| formula | space group | system | method | remark | result |
|---|---|---|---|---|---|
| hydroxylated HfO2 (monoclinic) (-111), 2.3 terminal + 2.3 bridging OH/nm^2 | - | reaction O-H* + Cu(dmap)2 → O-Cu(dmap)* + Hdmap (first ligand exchange; dmap = 1-dimethylamino-2-propoxo), 1.31 nm² surface cell | RPBE//r2SCAN+rVV10 | r2SCAN+rVV10 missed its lab check on barriers | activation barrier relative to the adsorbed state 0.33 eV; apparent barrier referenced to separated reactants 0.90 eV; ΔE‡_rev (adsorbed products) 0.68 eV |
| half-monolayer (2×1) phase of O in triply coordinated sites on Mo(110) | - | C atom (in C4H10O3P; bonded to 2 H and 2 C; one of 2 alike) of reacted BuPO3H2 (split into C4H10O3P (on Mo) and H (on O)), adsorbed at an areal density of 0.55/nm² | r2SCAN ΔSCF on r2SCAN+rVV10 geometries | not checked against measurements; other products may be lower | core-level C 1s binding-energy shift (relative to C bonded to 2 H and 2 C in gaseous BuPO3H2, a mean over 2 such atoms, after adding the adsorbate-free surface's work function) -0.59 eV; initial-state part of the C 1s shift (relative to C bonded to 2 H and 2 C in gaseous BuPO3H2, a mean over 2 such atoms, after adding the adsorbate-free surface's work function) 0.50 eV; final-state (screening) part of the C 1s shift (relative to C bonded to 2 H and 2 C in gaseous BuPO3H2, a mean over 2 such atoms, after adding the adsorbate-free surface's work function) -1.09 eV |
| bare (110)-oriented tantalum surface | - | surface Ta atom (bonded to 10 Ta, and to 2 C and O of the adsorbate; level with the adsorbate-free surface's top heavy atom) beside the adsorbed product of the step W(CO)5* → W(CO)4* + CO* (earlier: W(CO)6 dissociates at its bond to CO), adsorbed at an areal density of 0.81/nm² | r2SCAN+rVV10 | the product may have lower forms | minimum Ta–Ta bond length 2.73 Å; upper end of the Ta–Ta bond-length range 3.65 Å; distance from Ta to the nearest C atom of the adsorbate 2.01 Å; Ta-C bond length to adsorbate (max) 2.22 Å; tantalum–oxygen bond distance to the adsorbate 2.27 Å |
| reaction HfHCpCl* → HfHCl* + (Cp)* on Hf/N-terminated HfN(100) | - | - | optB88-vdW//rev-vdW-DF2 | this method puts whole depositions too far uphill | reaction energy for separately adsorbed reactants and products 0.77 eV |
| TaC | Fm-3m, cubic | Nb solute, element-rich limits at μi = μi(pure element) or where a vacancy formation energy reaches zero, other compounds neglected | optB86b-vdW on r2SCAN geometries | not checked against measurements | Q_int (equilibrium, Ta-rich, from the most stable site) 12.78 eV; Q_int (equilibrium, C-rich, from the most stable site) 13.38 eV |
| hydroxylated rutile SnO2(110), with 4.7 terminal OH and 4.7 bridging OH per nm² | - | reaction O-H* + Ga(NMe2)3 → O-Ga(NMe2)2* + HNMe2 (first ligand exchange), 1.29 nm² cell | RPBE//r2SCAN+rVV10 | not checked against measurements; sensitive to the slab's thickness | reaction energy from separated reactants to separated products 0.06 eV; E(adsorbed products) − E(separated reactants), before desorption -0.71 eV; desorption energy of the gaseous product 0.76 eV |
| bare Al(111) | - | reaction WCl5 → WCl4* + Cl* (dissociative adsorption), 1.10 nm² cell | r2SCAN+rVV10 | - | ZPE shift of the forward reaction barrier, from the adsorbed state -0.01 eV; ΔZPE of the transition state relative to the separated reactants 0.01 eV; zero-point vibrational energy (ZPVE) correction to the adsorption energy of the reactant before it reacts 0.02 eV; zero-point vibrational energy (ZPVE) correction to the reaction energy of the product relative to the separated reactants 0.01 eV |
| α-Al2O3 | R-3c | interstitial Ru, charge +3, spin 1/2, about C1 symmetry, nucleus: O with 3 Al at 1.86 to 2.08 Å and 1 Ru at 1.93 Å, 1.93 Å from the atom with the most spin | DD-PBE0 on HSE06 geometries | - | Fermi contact hyperfine coupling a_iso of ¹⁷O -1.62 MHz; electron–nuclear dipolar coupling constant T for ¹⁷O (A∥ = A_iso + 2T) -7.27 MHz; ¹⁷O nuclear quadrupole coupling e²Qq/h 4.23 MHz; spin-up minus spin-down electron count in the atom's Voronoi cell 0.037 electrons |
| short-circuited W(110)/HfO2(001)/W(110) capacitor with a polar Pca2_1 film | - | 8 cation planes thick, bcc W strained to fit the film, abrupt single-domain model, polarization counted from cubic fluorite, with 1/2 O removed for each outermost cation at its top interface, polarized toward the top interface | TASK on r2SCAN+rVV10 geometries | not checked against measurements | shift in the top-electrode electron injection barrier, referenced to the stoichiometric interface -0.97 eV |
| Ga2O3 in the amorphous phase | - | O atom (bonded to 3 Ga; 2.66 Å from the defect) at an O vacancy (charge 0; the missing O was bonded to 3 Ga; nearest metals Ga at 1.7 Å, Ga at 1.7 Å, Ga at 2.1 Å, Ga at 3.1 Å and Ga at 3.2 Å) | DFT (r2SCAN) | not checked against measurements; a learned potential made the glass; with the core hole its sign may differ | O 1s XPS binding energy shift (initial-state approximation) referenced to the mean of all O sites in the defect-free film -0.14 eV; initial-state O 1s core-level shift (CLS) from the same atom's binding energy in the pristine structure 0.33 eV |
| hydroxylated (101) face of α-cristobalite SiO2 with 4.9 OH nm⁻² present as single silanols | - | gain peak (mostly the O-H stretch of hydrogen-bonded OH bonded to Ge) in the infrared difference spectrum (after less before, reacting groups only, field normal to the surface, 20 cm-1 line width) of the step Ge-O-H* + Hf(NMe2)4 → Ge-O-Hf(NMe2)3* + HNMe2 (earlier: GeCl4 binds at O-H and loses Cl as HCl, then H2O replaces the grafted group's Cl with OH, releasing HCl (three times)), cell area 1.6 nm² | r2SCAN+rVV10 | such values missed their lab check in r2SCAN+rVV10; the product may have lower forms | wave number (harmonic) 3407 cm-1 |
| Sn at the Ir/TiN coincidence phase boundary with (111) planes facing each other and N-terminated TiN | - | one solute atom per 1.02 nm², with TiN strained 0.8% and 0.8% to fit a 16:13 surface-cell match at 13.9° rotation | DFT (r2SCAN) | not checked against measurements; an idealized interface, with no sites tried inside the TiN | E_seg at the most favorable segregation site, relative to a substitutional site in bulk Ir (negative if bound) -1.42 eV |
| an α-In2Se3-type monolayer of AlInTe3 (Te-Al-Te-In-Te from the bottom) | - | the polar form is the one with its fourfold metal below, in a form that is polar, but stacked as AbBaC, on its own relaxed lattice | r2SCAN+rVV10 | not checked against measurements | total-energy difference E − E(polar) -1.11 meV per 5-atom cell |
| Ru | P6_3/mmc, hexagonal | periodically ordered alloy containing 1 W_Ru per 16 Ru lattice sites, Ru15W (P-6m2), uncharged cell, stretched in the [0001] direction with all other strains free to relax | RPBE | - | Cauchy stress at 1% tensile strain 5.14 GPa; Cauchy stress at 2.5% tensile strain 12.3 GPa; Cauchy stress at 5% tensile strain 22.9 GPa; Cauchy stress at 7.5% tensile strain 31.8 GPa; Cauchy stress at 10% tensile strain 38.6 GPa; Cauchy stress at 11.2% tensile strain 40.9 GPa |
| missing O atom near the interface of amorphous Al2O3 with amorphous InGa3Zn2O8 | - | depth in a-Al2O3 = 2.0 Å, relative to interface 1 | hybrid DFT (HSE06) | one site in one model; one charge is only metastable; the defect moves or rebonds away from this site; an unsure charge correction; a lower structure may be missing; this method missed its lab check | (+2/+1) charge transition level above the VBM of amorphous InGa3Zn2O8 4.99 eV; (+2/0) charge transition level above the VBM of amorphous InGa3Zn2O8 3.75 eV |
| RhAl | Pm-3m | in tension along [111], other stresses relaxed | DFT (r2SCAN) | this method missed its lab check; in r2SCAN an instability sets in before the peak | ideal tensile strength σ_ideal at the first Cauchy stress maximum 23.3 GPa; ideal strength to Young's modulus ratio 0.075 |